Calculated properties

## Sc₃SeS₂ in Immm
MACE-MPA-0 (machine-learned potential) results
minimum optical phonon frequency ω_min at the Γ point (imaginary modes negative): 62.83 cm^-1

## K₆OPo₂ in P3̄m1
PET-MAD-S 1.6 (machine-learned potential) results
minimum optical phonon frequency ω_min at the Γ point (imaginary modes negative): 48.67 cm^-1

## HfZr₂S₅Se in P3m1
rVV10 results
formation enthalpy: -1.63 eV atom⁻¹

## ordered Mg₀.₅Cd₀.₂₅Zn₀.₂₅Te in Cm, ε_[010] = +0.75%, uniaxial
PBEsol results
minimum optical phonon frequency ω_min at the Γ point (imaginary modes negative): 33.00 cm^-1
average ε∞: 7.012
static refractive index n(0) averaged over directions: 2.648

## Na₆OSe₂ in P3̄m1
PBEsol results
formation enthalpy: -1.07 eV atom⁻¹

## CrIr₃ in Pm3̄m, -1.5% (110) biaxial strain
PBEsol+DMFT results
largest persistent d-electron local moment in the paramagnet: 0.957 Bohr magnetons
maximum instantaneous local moment of a d shell: 2.235 Bohr magnetons
ratio of the quasiparticle effective mass to the band mass: 1.666

## BaCdBiBr in R-3m
r²SCAN results
formation enthalpy: -1.31 eV atom⁻¹

## HfB (hafnium monoboride) in Cmcm, lattice fixed to that of NbB
HSEsol+SOC results
theoretical band-gap energy: 0.00 eV
expt.: unstrained HfB (phase not stated): band gap 0 eV (a metal, no gap)

## Cd4O3S in I-42m, at 12 GPa
GLLB-SC results
theoretical smallest direct gap: 1.228 eV

## SbSe₅ in P2/m
PBEsol results
density of electronic states g(E) within roughly 0.4 eV on either side of the Fermi level: 0.326 states/eV per atom
maximum zone-centre vibrational frequency of the computational cell: 205.5 cm^-1

## Ir3Zn in I4/mmm
HSE06 results
V/N: 13.9 Å³/atom

## Ag₃NiCu₂Sn₂ in Amm2
PBEsol results
V/N: 15.8 Å³/atom